First-principles data

| Crystal | Space group | System | Method | Result |
|---|---|---|---|---|
| PdPt<sub>3</sub>S<sub>4</sub> | #84 | temperature: 300 | r2SCAN | κ<sub>L</sub> along the highest-κ direction at room temperature (r2SCAN, BTE) 28.55 W m-1 K-1; isotopically pure average lattice thermal conductivity at room temperature (r2SCAN, BTE) 29.32 W m-1 K-1; proportion of the scattering of heat-conducting phonons due to four-phonon processes at room temperature with the r²SCAN meta-GGA 14 %; κ-weighted median phonon MFP (r2SCAN, BTE, 300 K) 166.4 nm; κ<sub>L</sub> along a at room temperature (BTE, r2SCAN) 28.55 W m-1 K-1; lattice thermal conductivity along the b axis at room temperature (BTE, r2SCAN) 28.55 W m-1 K-1 |
| BeCP<sub>2</sub> | #122 | temperature: 300 | r2SCAN | κ<sub>L</sub> along the highest-κ direction at room temperature (r2SCAN, BTE) 145.71 W m-1 K-1; isotopically pure average lattice thermal conductivity at room temperature (r2SCAN, BTE) 143.20 W m-1 K-1; proportion of heat-carrying phonon scattering due to four-phonon interactions in an r2SCAN BTE calculation at room temperature 2.6 %; κ-weighted median phonon MFP (r2SCAN, BTE, 300 K) 346.4 nm; κ<sub>L</sub> along a at room temperature (BTE, r2SCAN) 141.70 W m-1 K-1; lattice thermal conductivity along the b axis at room temperature (BTE, r2SCAN) 141.70 W m-1 K-1 |